{"formula": "gaseous Ir(hfac)(CO)2", "case": "name: dicarbonyl(hexafluoroacetylacetonato)iridium", "xc": "G0W0@ωB97X-D3(BJ)//ωB97X-D3(BJ)", "remark": "not checked against measurements", "vertical ionization energy from occupied level 25 (counted from the HOMO, degenerate levels as one) [eV]": 19.5, "vertical ionization energy from occupied level 26 (counted from the HOMO, degenerate levels as one) [eV]": 20.3, "vertical ionization energy from occupied level 27 (counted from the HOMO, degenerate levels as one) [eV]": 20.7, "vertical ionization energy from occupied level 28 (counted from the HOMO, degenerate levels as one) [eV]": 21.4, "vertical ionization energy from occupied level 29 (counted from the HOMO, degenerate levels as one) [eV]": 22.5, "vertical ionization energy from occupied level 30 (counted from the HOMO, degenerate levels as one) [eV]": 24.1}